Calculated properties

r2SCAN+U predicts that BaLaFeTiO6 [F-43m] has a highest NQR line (Ti) of 0.046 MHz, a field gradient Vzz (O) of -3.62 ×10²¹ V/m², a field gradient's asymmetry (O) of 0.30, a quadrupole coupling size (O) of 2.24 MHz and a highest NQR line (O) of 0.660 MHz.
DFT (r2SCAN) gives BaEu2Ti2O7 [I4/mmm] an electron density of states mass of 4.9 m_e, an effective density of conduction states at 300 K of 2.8e+20 per cm³, a distance to the next conduction band of its spin of 0.00 eV, a hole mass of 31 m_e, a hole density of states mass of 23 m_e and an effective density of valence states at 300 K of 2.8e+21 per cm³.